Th2Ni2In (P4/mbm, No. 127); r2SCAN+rVV10; formation energy: -0.53 eV per atom
K2Yb5Si12 (P-4m2, No. 115); r2SCAN+rVV10; formation energy: -0.46 eV per atom
ReAlSi (I41/amd); DFT-r2SCAN; formation energy: -0.47 eV per atom
CoMnFe2N4 (I-42m, No. 121); DFT-r2SCAN; formation energy: -0.15 eV per atom
CsRh2TlPb5 (Cmmm); DFT-PBE; formation energy: -0.07 eV per atom
delafossite TmAgO2; DFT-r2SCAN; formation energy: -2.57 eV per atom
B2 MgTl (Pm-3m); DFT-r2SCAN; formation energy: -0.03 eV per atom [expt.: formation enthalpy -12 kcal/mol (298 K)]
Ir6In2Sn3B2 (P-62m, No. 189); DFT (LDA); formation energy: -0.28 eV per atom
Ti5Sn3H8 (P4/mmm); DFT-r2SCAN; formation energy: -0.43 eV per atom
NaBaHO (P4/mmm, No. 123); DFT-r2SCAN; formation energy: -1.44 eV per atom
Ba3Cd2Zn4O9 (C2/m, No. 12); DFT (LDA); formation energy: -1.99 eV per atom
CsPt2Sn (R-3m, No. 166); DFT-PBE; formation energy: -0.33 eV per atom
sodium orthonitrate (Pmn21, No. 31); DFT-r2SCAN; formation energy: -1.08 eV per atom
Ba2LaPt2 (P-3m1, No. 164); r2SCAN+rVV10; formation energy: -0.86 eV per atom
mercury indium selenide (P-42m, No. 111); DFT-r2SCAN; formation energy: -0.59 eV per atom
LiReAl (P4/nmm, No. 129); r2SCAN+rVV10; formation energy: -0.17 eV per atom